Relaxed structures from a DFT study of a free-standing (001) film of 2 cation layers cut from antipolar orthorhombic (Pbca) Hf0.5Zr0.5O2; indexed on a 10.0 × 5.2 × 5.1 Å cell, Hf and Zr in alternate planes, bare

They can include metastable forms, forms that only their symmetry keeps from distorting, and reference structures, such as a clean host or a free molecule. Many lattices were held, and may come from another functional. Learned potentials proposed many of the starting structures, and made any amorphous part.

A film (4 Hf, 16 O and 4 Zr atoms), relaxed in r2SCAN+rVV10:
24
Lattice="5.238 0 0 0 10.0239 0 0 0 18.5" pbc="T T F"
O 4.288 0.27 7.005
O 1.628 2.764 6.997
O 4.288 5.282 7.005
O 1.628 7.776 6.997
Zr 2.979 9.077 7.85
Hf 0.355 1.565 7.894
Zr 2.979 4.065 7.85
Hf 0.355 6.577 7.894
O 1.497 0.135 8.702
O 4.093 2.629 8.697
O 1.497 5.147 8.702
O 4.093 7.641 8.697
O 1.118 2.357 9.798
O 3.76 4.875 9.804
O 1.118 7.369 9.798
O 3.76 9.887 9.804
Hf 2.26 0.927 10.607
Hf 2.26 5.939 10.607
Zr 4.874 3.439 10.651
Zr 4.874 8.451 10.651
O 3.565 2.222 11.496
O 0.986 4.741 11.503
O 3.565 7.234 11.496
O 0.986 9.753 11.503

A film (4 Hf, 16 O and 4 Zr atoms), relaxed in r2SCAN+rVV10:
24
Lattice="5.238 0 0 0 10.0239 0 0 0 19.6" pbc="T T F"
O 1.409 2.042 6.997
O 1.406 5.453 6.996
O 1.578 8.759 7.843
Zr 1.731 3.748 7.961
Hf 0.851 0.644 8.248
Hf 0.851 6.851 8.248
O 4.196 0.275 8.314
O 4.196 7.219 8.317
O 3.555 3.748 8.628
Zr 3.321 8.76 9.222
O 0.843 2.387 9.508
O 0.843 5.108 9.508
O 1.769 0.096 10.092
O 1.769 7.399 10.092
Zr 4.529 3.749 10.379
O 4.295 8.761 10.972
O 3.654 2.208 11.283
O 3.653 5.288 11.285
Hf 1.761 1.84 11.352
Hf 1.761 5.656 11.352
Zr 0.881 8.761 11.64
O 1.034 3.748 11.757
O 1.206 0.442 12.604
O 1.205 7.055 12.604
